Simulation summary

CuAgSi₄Sb₆ in Cm by SevenNet-0 (machine-learned potential) (remark: without LO-TO splitting) -> top zone-centre optical mode 318 cm-1